PdZr$_2$Si$_2$(100) surface (Immm), 5.7 Å thick film; r2SCAN+SOC; N(E) within ~0.2 eV of E$_F$: 0.621 states/eV per atom
SnCdPb$_2$Te$_4$(110) surface (P4mm), 15.8 Å thick film; BEEF-vdW; N(E) within ~0.2 eV of E$_F$: 0.076 states/eV per atom
Cu$_4$Ru$_2$La$_3$(110) surface (C2/m), 7.8 Å thick film; optB86b-vdW; N(E) within ~0.2 eV of E$_F$: 0.469 states/eV per atom
Pd$_4$W (R-3m); WC; N(E) within ~0.2 eV of E$_F$: 1.145 states/eV per atom